First-principles data

formula, symmetry, theory, result
SnIn₃Ba, Cmcm, r2SCAN meta-GGA, Ba 5d partial density of states at the Fermi level per eV per Ba atom 0.20; In 5s partial density of states at the Fermi level per eV per In atom 0.079; In 5p partial density of states at the Fermi level per eV per In atom 0.21; Sn 5s partial density of states at the Fermi level per eV per Sn atom 0.051; Sn 5p partial density of states at the Fermi level per eV per Sn atom 0.16
Pt₂IrRh, Pmm2, r2SCAN meta-GGA, Rh 4d partial density of states at the Fermi level per eV per Rh atom 1.51; Ir 5d partial density of states at the Fermi level per eV per Ir atom 1.35; Pt 5d partial density of states at the Fermi level per eV per Pt atom 1.01
Y₆Si₂PSe₃, C2/m, r2SCAN meta-GGA, Y 4d partial density of states at the Fermi level per eV per Y atom 0.28; Si 3p partial density of states at the Fermi level per eV per Si atom 0.098; P 3p partial density of states at the Fermi level per eV per P atom 0.042; Se 4p partial density of states at the Fermi level per eV per Se atom 0.042
Al₄GaPt₃Sr₂, P-4m2, r2SCAN meta-GGA, Sr 4d partial density of states at the Fermi level per eV per Sr atom 0.53; Pt 5d partial density of states at the Fermi level per eV per Pt atom 0.25; Ga 4s partial density of states at the Fermi level per eV per Ga atom 0.045; Ga 4p partial density of states at the Fermi level per eV per Ga atom 0.26; Al 3p partial density of states at the Fermi level per eV per Al atom 0.52